An O atom (bonded to 1 In, 1 Ga and 1 Zn; 2.93 Å from the defect) at an O vacancy holding one H (charge -1; as H on metal; the missing O was bonded to 2 In, 1 Ga and 1 Zn; nearest metals Zn at 2.1 Å, Ga at 2.2 Å, In at 2.6 Å, Ga at 3.2 Å and In at 3.2 Å) in amorphous InGaZnO4 of low density (4.75 g/cm³) was studied in LAK on r²SCAN geometries (remark: such values missed their lab check; a learned potential made the glass; it may ionize in a larger cell; metals trap two of the electrons, and in HSE06 such forms are almost never as stable as charge +1; includes a lasting rearrangement of the glass), where its ¹⁷O quadrupole coupling C_Q (eQV_zz/h) equals 3.98 MHz.
Reacted C2H4 (turned into C2H5 (with H from the slab, on Si)) on H/Si0.5Ge0.5(100)-(2×1) with two H per dimer, one on each atom (surface coverage 0.82 nm⁻²) was studied in r²SCAN on r²SCAN+rVV10 geometries (remark: one random arrangement of the alloy; other products may be lower), where its change in the vacuum energy level from the adsorbate-free to the adsorbate-covered surface equals -0.20 eV.
One Cl2 molecule in amorphous-phase SiO2 (at the transition state in the bottleneck of one simulation cell, within a ring of 7 Si and 7 O, centered 2.2 Å from the nearest atom of the unperturbed glass, shortest contact Cl···O 2.79 Å) was studied in r²SCAN+rVV10 (remark: a learned potential made the glass), where its largest harmonic wavenumber of the guest species with the host immobilized equals 560 cm⁻¹, its 2nd largest harmonic wavenumber of the guest species with the host immobilized equals 230 cm⁻¹, its guest harm. vib. freq. (3rd highest, glass fixed) equals 220 cm⁻¹, its 4th highest harmonic frequency from the guest-only partial Hessian equals 160 cm⁻¹ and its 5th highest harmonic frequency from the guest-only partial Hessian equals 160 cm⁻¹.
Within r²SCAN, Mn diffusing by the vacancy mechanism in cubic ruthenium aluminide (RuAl) (space group Pm-3m) (substituting for Al, as a complex with a vacant Al site) (remark: this method missed its lab check; the vacancy wasn't relaxed in its final electronic state) is found to have an activation energy of diffusion at a fixed vacancy concentration of 4.16 eV.